First-principles data

Task: estimate the r2SCAN result for Co$_{2}$Cu$_{5}$ in Immm.
Answer: DOS within ~0.2 eV of E$_{F}$ 0.517 states/eV per atom, spin polarization P close to the Fermi level -48.50 % and maximum spin magnetic moment on a single atom 1.941 Bohr magnetons

Task: estimate the r2SCAN result for a neutral Se vacancy (Vac$_{\mathrm{Se}}$) (site 6 of 7) in a sheet of Pt$_{3}$S$_{3}$Se$_{7}$V$_{2}$ (30-site supercell).
Answer: distance between the outermost atomic planes 3.427 Å, average nearest-neighbor outward relaxation at the defect site 0.001 Å and largest atomic shift in the host crystal 0.660 Å